Simulation summary

compound	space group	theory	result
Ga<sub>6</sub>ZrSc	No. 123	r2SCAN	quadrupole coupling size (Zr) 1.57 MHz; highest NQR line (Zr) 0.472 MHz
Ti2NiPd6	Fmmm	r2SCAN	quadrupole coupling size (Ni) 18.6 MHz; highest NQR line (Ni) 9.38 MHz
SrMn3I8	R-3m	r2SCAN+U+rVV10	quadrupole coupling size (Mn) 6.66 MHz; highest NQR line (Mn) 1.89 MHz
C<sub>3</sub>H<sub>18</sub>N<sub>3</sub>Na<sub>3</sub>O<sub>9</sub>S<sub>3</sub>	No. 148	r2SCAN+rVV10	quadrupole coupling size (S) 33.9 MHz; highest NQR line (S) 18.3 MHz
Y<sub>3</sub>AsS<sub>2</sub>	No. 71	r2SCAN	quadrupole coupling size (S) 0.550 MHz; highest NQR line (S) 0.305 MHz
Cs2Bi2PaTe6	C2/m	r2SCAN+rVV10	quadrupole coupling size (Bi) 65.0 MHz; highest NQR line (Bi) 10.7 MHz
MgSrI<sub>4</sub>	No. 10	r2SCAN+rVV10	quadrupole coupling size (Mg) 0.905 MHz; highest NQR line (Mg) 0.262 MHz
CuFe<sub>2</sub>MnN	No. 123	r2SCAN	quadrupole coupling size (N) 0.321 MHz; highest NQR line (N) 0.241 MHz